DFT results

PBEsol ΔSCF on r²SCAN+rVV10 geometries gives a C atom (in C2H10HfN3; bonded to 3 H and N; one of 2 alike) of the adsorbed product of the step N-Hf(NH2)(NMe2)2* + NH3 → N-Hf(NH2)2(NMe2)* + HNMe2 (earlier: Hf(NMe2)4 binds at N-H and loses NMe2 as HNMe2, then NH3 replaces the grafted group's NMe2 with NH2, releasing HNMe2) on β-Si3N4(0001) with 6.0 NH2 and 6.0 NH per nm² (coverage 0.67 per nm²) (remark: not checked against measurements; the product may have lower forms) a core-level C 1s binding-energy shift (relative to C bonded to 3 H and N in gaseous Hf(NMe2)4, a mean over 8 such atoms) of -1.77 eV.
r2SCAN meta-GGA gives an In atom (neighbours O at 2.10, 2.12, 2.22, 2.29 and 2.33 Å; H at 1.90 Å; nearest metal In at 3.25 Å; 1.9 Å from the defect) at interstitial H (charge -1; as H on metal; nearest metals In at 1.9 Å, In at 2.0 Å, Zn at 2.7 Å, Ga at 2.9 Å and In at 3.4 Å) in amorphous In-Ga-Zn oxide (In:Ga:Zn = 3:1:1) (remark: not checked against measurements; a learned potential made the glass; usually not the lowest form at this charge; without the cell's charged background, about 0.2 eV higher per unit of positive charge; with the core hole its sign may differ) an initial-state In 1s binding-energy shift (relative to its element's mean in the defect-free film) of -0.13 eV and an initial-state In 1s binding-energy shift (relative to the same atom without the defect) of -0.10 eV.
ωB97M-V/SMD//B3LYP-D4 with 12 explicit outer waters predicts that the aqueous equilibrium [Bi(C2H5NO2)(OH)(H2O)3]²⁺ + C2H4NO2⁻ ⇌ [Bi(C2H4NO2)2(H2O)4]⁺ (ligand, in any protonation state: glycinate) (remark: this method missed its lab check; the method's mean absolute error on like measurements is 2.5 log units) has a log10 of the binding constant at 25 °C of 8.4 and a standard Gibbs energy of reaction at 25 °C of -48.2 kJ/mol.
r2SCAN meta-GGA predicts that an added In atom in a-SiCN:H (H content 21 at.%) (in charge state +1, mean value across supercells) (remark: not checked against measurements; the glass is a bond-switching model; the guest binds to a flaw of the glass in some cells; the glass settles at the lowest site, which raises the barrier; a lower path may be missing) has a barrier to migrate 10 Å from its lowest site of 3.05 eV.
rev-vdW-DF2 gives the reaction acac* → CH3CCHC(CH3)O* + O* on Al/Cu-terminated θ-CuAl2(101) (acac: acetylacetonate) (remark: not checked against measurements; the surface itself rearranges) a reaction energy (each species adsorbed separately) of -0.79 eV.
HSE06 ΔSCF on r²SCAN+rVV10 geometries predicts that an N atom (bonded to 2 C and Ta, and to Si of the surface; one of 2 alike) of intact adsorbed Ta(NtBu)(NEt2)3 on bare Si(100), with buckled dimers (p(2×2)) (coverage 0.42 per nm²) (remark: its lab check passed, but had no case like this; at best metastable, as a reacted form is lower) has a core-level N 1s binding energy (from the vacuum level of the adsorbate-free surface, calibrated to one measured line) of 404.15 eV.
rev-vdW-DF2 predicts that CH3CH2CH2 on the Al-terminated (100) surface of NiAl (remark: this method missed its lab check) has a formation energy (against CH4(g) and H2(g)) of 0.98 eV.
LAK on r²SCAN geometries predicts that an In atom (bonded to 6 O; 3.57 Å from the defect) at an O vacancy (charge 0; the missing O was bonded to 2 In and 2 Zn; nearest metals In at 1.4 Å, Zn at 1.7 Å, In at 2.6 Å, Zn at 2.7 Å and Zn at 3.0 Å) in amorphous In-Zn oxide (In:Zn = 1:1) (remark: such values missed their lab check, which had only other elements; a learned potential made the glass; it may ionize in a larger cell) has a quadrupole coupling C_Q of ¹¹⁵In of -179 MHz.
r2SCAN meta-GGA gives the point defect B(Ga) in alpha-Ga2O3 (charge state +4, B relaxed off-center) a distance from B to O (the 6th nearest O among the neighbors of B and of its starting site) of 2.49 Å.
PBEsol on HSE06 geometries predicts that the point defect Zn(Al) in wurtzite AlN (charge 0, spin 1/2, about C3v symmetry, nucleus: Al with 4 N at 1.87 to 1.90 Å, 1.9 Å from the atom with the most spin, mean of 3 alike) has a quadrupole coupling eQVzz/h of ²⁷Al of 4.31 MHz and a net spin on the atom (in its Voronoi cell) of 0.000 electrons.
HSE06 on r²SCAN+rVV10 geometries gives m-phase HfO2 (P21/c) containing scandium at 3.12% and phosphorus at 3.12% of all cations (fully relaxed Hf30ScPO64 supercell, one special quasi-random structure) (remark: not checked against measurements) an energy relative to the polar Pca21 phase of -73.2 meV per formula unit.
r2SCAN meta-GGA gives the complex of an interstitial O atom and a substitutional P_Mo defect in Mo (Im-3m) (supercell with 108 lattice sites) (remark: not checked against measurements; the interaction reaches far, so further shells and periodic images may matter; only an order of magnitude, with no vibrational entropy) a log10 of the equilibrium pairing constant (the pairs' concentration over the product of the lone atoms', all per host atom, in dilute solution at 100 °C) of 10.7 and a log10 of the equilibrium pairing constant (the pairs' concentration over the product of the lone atoms', all per host atom, in dilute solution at 400 °C) of 6.2.
DFT-LDA predicts that a bilayer of H-WSeTe (Se-W-Te from the bottom) in AbA CbC stacking (site order: bottom to top, uppercase = anion) (remark: not checked against measurements) has an energy relative to AbA BaB stacking of 49.28 meV per unit cell, an interlayer spacing between the facing atomic planes of 3.395 Å, an electrostatic potential step (vacuum above minus below) of 1185.3 mV, an interlayer shear mode of rigid layers of 8.0 cm-1 and an interlayer breathing mode of rigid layers of 20.2 cm-1.
r2SCAN meta-GGA predicts that N_i at the mixed-type threading dislocation (b = a+c) in Ga1 N1 (P63mc) (Burgers vector b = 1/3⟨11-23⟩, ξ ∥ [0001], glide plane (1-100), most stable core structure found, defect spacing of 10.4 Å along the dislocation line) has a distance of its best site from the core's centre (charge +3) of 2.8 Å and an excess Voronoi volume of its best site in the clean core (charge +3) of 8.0 %.
optB88-vdW//rev-vdW-DF2 predicts that the reaction of adsorbed C6H6 with adsorbed O to form adsorbed cyclic CCHCHCHCHCH and adsorbed OH on Rh(100) (remark: not checked against measurements) has a reaction energy (each species adsorbed separately) of 0.90 eV.
HSE06 ΔSCF on r²SCAN+rVV10 geometries predicts that an F atom (bonded to 2 Hf of the surface; accepting an H bond from O) of reacted hexafluorobutadiene (split into F (on Hf) and C4F5 (on O)) on hydroxylated m-HfO2(-111) with 2.3 terminal OH, 2.3 bridging OH and 2.3 H2O per nm² (surface concentration Γ = 0.76 nm⁻²) (remark: its lab check passed, but had no case like this; other products may be lower) has a core-level F 1s binding energy (from the vacuum level of the adsorbate-free surface, calibrated to one measured line) of 689.61 eV.
PBEsol on r²SCAN geometries gives the point defect Rh(Ta) in N5 Ta4 (I4/m) (Δμi ≤ 0 and vacancy E_f ≥ 0 as the only bounds on the rich limits, no limits from other compounds) (remark: not checked against measurements) a solution energy (Ta-rich, Rh from bulk Rh) of 4.96 eV and a solution energy (N-rich, Rh from bulk Rh) of 2.13 eV.
r2SCAN meta-GGA predicts that the (Ca(La) + Mg(Al)) complex in rhombohedral LaAlO3 (R-3c) (lowest-energy structure taken separately for each charge) (remark: rough, as the host's stress is far from linear; the pair may not be bound; not checked against measurements) has a lowest principal value of the elastic dipole (positive if it expands the crystal) (charge -2, Fermi level at the valence band top) of 6.9 eV, a middle principal value of the elastic dipole (positive if it expands the crystal) (charge -2, Fermi level at the valence band top) of 7.2 eV and a highest principal value of the elastic dipole (positive if it expands the crystal) (charge -2, Fermi level at the valence band top) of 7.2 eV.
transition-state theory on HSE06-D3(BJ)//r²SCAN+rVV10 gives the etch step *Ge + *OH + HCl(g) → *Ge-Cl + H2O(g) (HCl turning OH into H2O; once the site has reacted with 1 HCl) on clean (110) face of GeO2 in the tetragonal rutile structure (simulation box with 1.07 nm² in-plane area) (remark: not checked against measurements; sensitive to the slab's thickness; the products lie above the transition state) a log10 of the rate of crossing the barrier in s⁻¹ (from the gas at 1 Torr, per free site, 600 °C) of 4.6, a log10 of the rate constant of crossing the barrier in s⁻¹ (from the adsorbed state, 25 °C) of 10.9, a log10 of the rate constant of crossing the barrier in s⁻¹ (from the adsorbed state, 250 °C) of 11.4 and a log10 of the rate constant of crossing the barrier in s⁻¹ (from the adsorbed state, 600 °C) of 11.6.
r²SCAN+rVV10 predicts that MoCl5/fluorinated w-ZnO(10-10) (11.9 F nm⁻²) (molecular adsorption, coverage 0.75 nm⁻²) (remark: partly dissociated, with a bond stretched by over 18%; the surface is metastable, as it has a lower form; at best metastable, as a reacted form is lower in r2SCAN+rVV10; a bond of the surface opens) has a deformation energy of the surface of 8.79 eV, a deformation energy of the adsorbate of 2.94 eV, an interaction energy of the deformed adsorbate and surface of -14.00 eV, a nonlocal dispersion term of the adsorption energy of -0.66 eV, a zero-point energy change on adsorption of 0.05 eV and a highest harmonic wavenumber of the adsorbate of 972 cm-1.
r²SCAN+rVV10 gives the reaction O-Si(SiCl3)Cl2* + Me2NNH2 → O-Si(SiCl3)Cl(NHNMe2)* + HCl (co-reactant's ligand exchange; following O-H* + Si2Cl6 → O-Si(SiCl3)Cl2* + HCl; the grafted Si is bonded to one O of the surface; SiCl3 = trichlorosilyl) on α-cristobalite SiO2(101) with 4.9 single silanols per nm² (1.63 nm² cell) a zero-point correction to the adsorption energy before reaction of 0.08 eV and a zero-point correction to the reaction energy (from the separated reactants to the separated products) of -0.09 eV.
DFT-LDA gives antipolar orthorhombic (Pbca) ZrO2 with Sc on 12.5% of the cation sites and compensating vacancies on 3.12% of the O sites (clamped to the polar phase's (001) plane at -2% biaxial strain, in its own lowest orientation, one quasi-random Zr28Sc4O62 cell) (remark: not checked against measurements) a theoretical band gap (counting any defect levels) of 3.65 eV.
PBE0-D3(BJ)/SMD//B3LYP-D4 predicts that the Ga–O bond-breaking reaction with two HF in aqueous etching of Ga2O3, modeled by the Ga(OH)2(H2O)-OGa(OH)2(H2O) cluster (3 more waters included explicitly, 1 mol dm⁻³ etchant with its components already associated, metal first takes up the new ligand) (remark: this method missed its lab check; the change with temperature is unreliable; the metal has fewer neighbors than in many solids, so may react far more easily than its film; the metal may hold too few waters; ωB97M-V's barriers on metals are below measured ones; forms with a further bridge, which can be much lower, were left out) has a log10 of the Eyring rate per bond in s⁻¹ (80 °C, 1 mol/L of preassociated etchant) of 6.8.
transition-state theory on r²SCAN+rVV10 gives one triplet O2 molecule in Al3O3N in non-crystalline form (at the limiting aperture of a single model cell, centered 1.4 Å from the closest atom of the undeformed glass, with a nearest contact of 1.93 Å from diffusant O to network Al) (remark: not checked against measurements; a learned potential made the glass; bonds of the glass change; the search can miss sites where the gas takes an electron or reacts; for the intact gas, which may also react with the glass; the gas reacts beyond the saddle; the gas is partly an ion, which semilocal DFT favours; some of the gas's spin passes to the glass; a lower path may be missing; uncertain by an order of magnitude or more; a real film may be far more permeable) a log10 of the permeability in mol/(m s Pa) (that cell's, dilute gas, 25 °C) of -98.1, a log10 of the permeability in mol/(m s Pa) (that cell's, dilute gas, 200 °C) of -67.8 and a log10 of the permeability in mol/(m s Pa) (that cell's, dilute gas, 400 °C) of -52.4.
DFT (PBEsol) gives tetragonal (P42/nmc) HfO2 co-doped with 3.12 at.% Ca and 3.12 at.% W (cation basis) (fully relaxed Hf30CaWO64 supercell, one special quasi-random structure) (remark: not checked against measurements; the tetragonal cell is distorted, and is tetragonal only on average) a mean optical permittivity of 5.20.
DD-RSH-CAM predicts that interstitial Fe in YAG (Y3Al5O12) (Ia-3d) (remark: a lower state may be missing; a further charge may be stable; this method missed its lab check) has a lowest stable charge of -1 e.
HSE06 (relaxed in HSE06) + transition-state theory with r²SCAN prefactors predicts that H interstitial in amorphous In-Sn-O (In:Sn = 1:1) (averaged over sites) (remark: a learned potential made the glass; not checked against measurements) has a log10 of the lowest-barrier hop's rate per second (charge +1, the proton moves to another O, at 100 °C) of 3.5, a log10 of the lowest-barrier hop's rate per second (charge +1, the proton moves to another O, at 250 °C) of 6.3 and a log10 of the lowest-barrier hop's rate per second (charge +1, the proton moves to another O, at 400 °C) of 7.8.
r2SCAN meta-GGA gives an O atom (bonded to 4 Zn; 2.95 Å from the defect) at an O vacancy (charge +2; the missing O was bonded to 4 Zn; nearest metals Zn at 2.0 Å, Zn at 2.2 Å, Zn at 2.6 Å, Zn at 2.9 Å and Zn at 3.3 Å) in amorphous Ga-Zn oxide (Ga:Zn = 1:5) (remark: such values missed their lab check; a learned potential made the glass) a quadrupole coupling C_Q of ¹⁷O of -2.88 MHz and a field-gradient asymmetry η of 0.85.
ωB97X-D3(BJ) predicts that the ligand-exchange pathway from SnH2Cl2 + AlH3 to SnH3Cl + AlH2Cl in the gas phase has a transition-state entropy at 298 K and 1 bar (relative to the separated reactants, singlet path) of -145.9 J/(mol K) and a zero-point contribution to the transition-state enthalpy (relative to the separated reactants, singlet path) of 10.2 kJ/mol.
rev-vdW-DF2 gives an ordered monolayer of the amine C6H7N (R-NH2 → RNH2*, R = phenyl) on bare tetragonal SrTiO3(001), TiO2-ended (remark: not checked against measurements; a small difference, which magnifies errors) a reaction energy per added molecule (on going from 2.20 to 3.30 per nm², negative if favourable) of -1.3 eV.
LAK on r²SCAN geometries predicts that an O atom (bonded to 4 Ga; to 3 Ga without the defect; 3.19 Å from the defect) at an O vacancy (charge 0; the missing O was bonded to 2 Ga; nearest metals Ga at 1.6 Å, Ga at 1.7 Å, Ga at 2.6 Å, In at 3.3 Å and In at 3.5 Å) in amorphous In-Ga oxide (In:Ga = 1:2) (remark: such values missed their lab check; a learned potential made the glass) has a quadrupole coupling C_Q of ¹⁷O of -3.86 MHz.
HISS predicts that interstitial oxygen near the interface between amorphous Al2O3 and the underlying amorphous InGaZnO4 (interface 2, 0.5 Å into a-InGaZnO4, charge +2: bonded to 1 O + 1 Zn, charge -2: bonded to 1 Al + 2 In + 1 Zn) (remark: one site in one model; not converged with the cell's size; the same calculation in HSE06 missed its lab check) has an effective correlation energy U (charge +1) of 1.00 eV.